Simulation summary

Within PBE, a neutral O vacancy (site 5 of 6) in Ta3VO10 in Amm2 (28-atom cell, from the pure elements) is found to have a formation enthalpy of 4.54 eV. CuNi2 in P-3m1 was studied in PET-OMat-S (machine-learned potential), where its ΔH_f equals 0.02 eV/atom.